formula  system  functional  remark  binding energy of the W 4f7/2 photoemission line (zero at the Fermi level, calibrated using one measured line) [eV]  W 4f7/2 binding energy shift relative to the substrate peak [eV]
uncovered (110) face of tungsten  surface W atom (bonded to 10 W, and to F of the adsorbate; 0.1 Å above the adsorbate-free surface's top heavy atom) beside intact adsorbed HF, θ = 0.88 nm⁻²  RPBE ΔSCF on r2SCAN+rVV10 geometries  its lab check passed, but had no case like this; at best metastable, as a reacted form is lower  31.33  -0.06